Crystal	System	Theory	Remark	Lower bound on log10 of the ratio of uptake rates, Mo(110) to Si3N4, at 550 °C	Maximum log10 ratio of uptake rates, Mo(110) over Si3N4, at 550 °C (upper bound)
bare Mo(110) against amorphous Si3N4 having 4.3 NH2 and 4.3 NH sites per nm²	initial uptake of MoCl5 after the inhibitor C6H6 (100 Pa; a full layer wherever it stays), precursor pressure of 10 Pa	transition-state theory on rev-vdW-DF2//r2SCAN+rVV10 (no better than guessing on published processes)	this method missed its lab check on sticking probabilities; first steps on ideal surfaces, not a film's selectivity; one patch of a glass that a learned potential made; the limits are for a further step that takes 1 s or no time; the slab has a lower form; this approach missed its lab check on selectivity; uptake on Mo(110) may be too high; uptake on Si3N4 may be too high	0.2	1.2